{"compound": "alpha-quartz SiO2", "system": "Nb dopant on a Si site, charge 0, spin 1/2, about C2 symmetry, nucleus: Nb with 4 O at 1.89 to 1.90 Å, part of the defect and with the most spin", "method": "r2SCAN on HSE06 geometries", "remark": "transition-metal guests' couplings missed their lab check; the orbital term is left out, and may be large; in a test radical the isotropic part was over 25% off the all-electron value", "axial ⁹³Nb hyperfine coupling b (A∥ = a + 2b) [MHz]": 65.2}